Calculated properties

Crystal & Symmetry & Case & Functional & Remark & Result \\
\hline
HfZr2TiN4 & P3m1 & neutral N vacancy (next to 2 N, 3 Ti and 3 Zr), 32-atom cell & HSE06 & - & density of states within about 0.4 eV of the Fermi level 0.273 states/eV per atom \\
Ba2TiSnO6 & Fm-3m & V substituting for Sn, 1 in 4 & PBEsol & - & lattice constant a 8.079 Å; mean distance from the doped site to its 6 nearest neighbours 1.990 Å; change in volume per atom -0.916 % \\
rhombohedral In2 N3 Ti5 & R-3m & Tl-for-In substitution, 1-in-8 replacement & r²SCAN+rVV10+SOC & doubtful: it includes the strain energy of another functional's geometry & substitution energy 0.50 eV \\
trigonal Cd1 Se3 Te1 Zn3 & P3m1 & (11-20)-oriented surface, film thickness 6.2 Å & r²SCAN & - & computed smallest direct gap 2.369 eV \\
cubic As1 Mn1 Ru2 & Fm-3m & - & PBEsol+SOC & - & net moment 0.99 μB per atom \\
tetragonal Ag1 Al8 Au6 Cu1 La4 & I-42m & - & PBEsol & - & volume 20.1 Å³ per atom \\
monoclinic Bi2 In2 Sb2 Te9 & C2/m & - & SOGGA & - & computed band gap 0.00 eV \\
triclinic Re2 Se1 Te3 & P-1 & neutral interstitial Te, 36-atom host supercell & HSE06 & - & computed widest gap near the Fermi level 0.654 eV; computed gap between filled and empty levels 0.654 eV \\
A15 V3Sn & Pm-3n & Mo substituting for Sn, 1 in 8 & PBEsol & - & density of states within about 0.4 eV of the Fermi level 1.235 states/eV per atom \\
rhombohedral Hf3 Mo2 N6 Nb1 & R3 & Ta-for-Nb substitution, 1-in-4 replacement & r²SCAN+SOC & - & substitution energy 0.08 eV \\
cubic O12 Re1 U3 & Im-3m & - & MACE-MPA-0 (machine-learned potential) & - & highest zone-centre vibration of the computed cell 727.9 cm⁻¹ \\
monoclinic Mo2 S10 Sn2 W1 & Cm & 2D sheet, number of layers: 1 & rVV10 & - & electron affinity 5.66 eV \\